First-principles data

| Formula | Symmetry | System | Theory | Change in the relaxation volume on pairing [Å³] | Largest displacement of a host atom [Å] | Bader charge of C [e] | Shortest C-Cu distance [Å] | Bader charge of O [e] | Shortest O-Cu distance [Å] |
|---|---|---|---|---|---|---|---|---|---|
| Cu | No. 225 | interstitial C paired with interstitial O, supercell: 108 sites, separation: 2.75 Å, shared host neighbors: 2, Cu neighbors: 6 for C, 6 for O | DFT-r2SCAN | -0.1 | 0.22 | -0.92 | 1.89 | -1.14 | 1.93 |